trigonal Ag$_2$CoRu (P-3m1, trigonal)
functional: MS-PBEl
DOS near E$_F$ (about ±0.4 eV): 0.861 states/eV per atom
DOS spin polarization near E$_F$: -25.38 %
largest local magnetic moment (spin contribution): 1.976 Bohr magnetons